First-principles data

[DFT-PBEsol] VNaO₂ (space group C2/m): atomic volume = 10.0 Å³/atom
[DFT-PBE] PdIrGe (space group P4/nmm): atomic volume = 16.1 Å³/atom
[DFT-PBEsol] Co₃Ti₃Ge₂Si (space group P-6), at a pressure of 12 GPa: atomic volume = 12.3 Å³/atom
[PET-OMAD-S (machine-learned potential)] Ag2InTaO5 (space group P4mm): atomic volume = 14.3 Å³/atom
[DFT-PBEsol] Ni₂PdCo₂ (space group R-3m), at a pressure of 5 GPa: atomic volume = 11.2 Å³/atom
[PET-OMat-S (machine-learned potential)] HfZrSiGe (space group Pmm2): atomic volume = 18.6 Å³/atom
[DFT-PBEsol] CuAgCo (space group P3m1) (remark: not the ground state): atomic volume = 13.0 Å³/atom
[PBE+U] SbFeNi₂O₆ (space group P2₁/c): atomic volume = 10.7 Å³/atom
[DFT-PBE] ZrFe₂PbO₆ (space group R3), uniaxial strain ∥ [0001]: +2%: atomic volume = 12.4 Å³/atom
[DFT-r2SCAN] K2TiMoO6 (space group P4/mmm), at 5 GPa: atomic volume = 11.8 Å³/atom
[MACE-MPA-0 (machine-learned potential)] Al₄In₂NSb₅ (space group P3m1), at a pressure of 4.5 GPa: atomic volume = 26.4 Å³/atom
[Stillinger-Weber (force field)] ordered Hg₀.₅Zn₀.₅S (space group R3m): atomic volume = 22.3 Å³/atom
[PBE+U] VBaRbO₃ (space group Cmce): atomic volume = 19.5 Å³/atom
[DFT-PBE] ordered Zr₀.₅Ti₀.₅Ge (space group Amm2), uniaxial strain ∥ [100]: -1.5%: atomic volume = 17.8 Å³/atom
[PBE+D3(BJ)] MgSnO2 (space group Pm): atomic volume = 17.0 Å³/atom
[DFT-PBEsol] ordered Ga₀.₅Sc₀.₅N (space group C2/m): atomic volume = 10.4 Å³/atom